First-principles data

A two-dimensional (2D) nanosheet of PtPdS$_4$ (-3% in-plane biaxial strain) was studied in GGA-PBE, where its electron affinity χ equals 5.06 eV.

A two-dimensional (2D) nanosheet of GaSBr (+0.5% in-plane biaxial strain) was studied in PET-MAD-S 1.6 (machine-learned potential) (remark: without LO-TO splitting), where its maximum zone-center phonon frequency (no LO-TO splitting) equals 370 cm^-1.

vacancy-ordered double perovskite Cs₂PdI₆ (-1% uniaxial strain along [110]) was studied in MACE-MPA-0 (machine-learned potential), where its average volume per atom equals 44.5 Å³/atom.

Cu2CoSnSe4 [Fmm2] (+1.5% uniaxial strain along [001]) was studied in GGA-PBEsol, where its d$_{max}$ from Sn to its first coordination shell equals 2.635 angstrom and its average lateral strain equals -0.582 %.

Within PET-OMat-S (machine-learned potential), TaMnGa$_2$ [Cmmm, No. 65] (remark: without LO-TO splitting) is found to have a maximum zone-center phonon frequency (no LO-TO splitting) of 229 cm^-1.

A two-dimensional (2D) nanosheet of VMoSe$_4$ (in the WMoSe$_4$ lattice) was studied in GGA-PBE, where its density of states N(E) averaged over approximately E$_F$ ± 0.2 eV equals 0.490 states/eV per atom, its spin polarization ratio near the Fermi energy equals -21.83 % and its largest on-site spin moment equals 0.616 μB.

SiGe [R3m, No. 160] (biaxially strained by -0.5% in the (0001) plane) was studied in GGA-PBEsol, where its (0001) out-of-plane strain equals 0.213 %.

MoWS$_2$Se$_2$ [P-6m2, No. 187] was studied in rev-vdW-DF2, where its average volume per atom equals 19.4 Å³/atom.

LaBi$_3$O$_8$ [Cm, No. 8] was studied in GGA-PBEsol, where its cell length a equals 15.43 angstrom, its lattice parameter b equals 4.137 angstrom, its lattice constant c equals 5.588 angstrom, its density equals 8.323 g/cm^3, its mean distance to the closest neighbouring atom equals 2.135 angstrom and its lattice parameter β (conventional cell) equals 90.48 °.

Within r²SCAN, CaAgCoAs$_2$ [I-4m2, No. 119] (biaxially strained by -1.5% in the (001) plane) is found to have a calculated energy gap of 0.00 eV.

Within GGA-PBEsol, a two-dimensional (2D) nanosheet of ZrCl (+0.8% in-plane biaxial strain) is found to have a mean distance to the closest neighbouring atom of 2.610 angstrom, an out-of-plane distance between the outermost atoms of 5.779 angstrom, a minimum first-shell distance around Cl of 2.610 angstrom and a d$_{max}$ from Cl to its first coordination shell of 2.610 angstrom.

Within GGA-PBEsol, 4H-Ge (at 1.5 gigapascals) is found to have a calculated energy gap of 0.00 eV.